DFT results

In3Se8TiY3 [R-3m, no. 166]
functional: r²SCAN+rVV10
remark: metallic, and in good metals electrons carry most of the heat
bulk over shear modulus: 1.39
longitudinal sound speed: 3.72 km/s
transverse sound speed: 2.25 km/s
mean sound speed: 2.49 km/s
Debye temperature: 244 K
minimum lattice thermal conductivity: 0.50 W/(m K)

Ca3Mg2In [Cmmm]
functional: DFT (r2SCAN)
remark: metallic, and in good metals electrons carry most of the heat
bulk over shear modulus: 1.62
longitudinal sound speed: 4.57 km/s
transverse sound speed: 2.66 km/s
mean sound speed: 2.95 km/s
Debye temperature: 282 K
minimum lattice thermal conductivity: 0.57 W/(m K)

GeSeTe3Zr [Cmc21, no. 36]
functional: r²SCAN+rVV10
bulk over shear modulus: 1.51
longitudinal sound speed: 2.91 km/s
transverse sound speed: 1.73 km/s
mean sound speed: 1.91 km/s
Debye temperature: 185 K
minimum lattice thermal conductivity: 0.37 W/(m K)

BiCSc2 [R-3m, no. 166]
functional: DFT (r2SCAN)
remark: metallic, and in good metals electrons carry most of the heat
bulk over shear modulus: 1.91
longitudinal sound speed: 4.89 km/s
transverse sound speed: 2.71 km/s
mean sound speed: 3.02 km/s
Debye temperature: 338 K
minimum lattice thermal conductivity: 0.81 W/(m K)